When the gas-phase reaction Zn(C2H5)(acac) → Zn(C2H5)(CH3) + CH3C(O)CHCO (acac: acetylacetonate) is calculated with ωB97M(2)//PBE0-D3(BJ) (remark: not checked against measurements), the ΔrH(298 K) is 225.4 kJ mol⁻¹.

When the gas-phase reaction Hf(OiPr)4 → HfH(OiPr)3 + Me2CO is calculated with ωB97M-V//PBE0-D3(BJ) (remark: not checked against measurements), the ΔH_rxn at 298 K is 206.0 kJ mol⁻¹, the reaction Gibbs free energy at 298 K and 1 bar is 154 kJ mol⁻¹, the reaction Gibbs free energy at 500 K and 1 bar is 116 kJ mol⁻¹ and the reaction Gibbs free energy at 700 K and 1 bar is 78 kJ mol⁻¹.

When the gas-phase reaction CH2F2 → CHF2 + H is calculated with ωB97M(2)//PBE0-D3(BJ) (remark: not checked against measurements), the ΔrH(298 K) is 423.9 kJ mol⁻¹.

When the gas-phase reaction Ga(vinyl)Cl2 → GaHCl2 + C2H2 is calculated with ωB97M-V//PBE0-D3(BJ) (remark: not checked against measurements), the ΔH_rxn at 298 K is 176.6 kJ mol⁻¹, the reaction Gibbs free energy at 298 K and 1 bar is 136 kJ mol⁻¹, the reaction Gibbs free energy at 500 K and 1 bar is 106 kJ mol⁻¹ and the reaction Gibbs free energy at 700 K and 1 bar is 76 kJ mol⁻¹.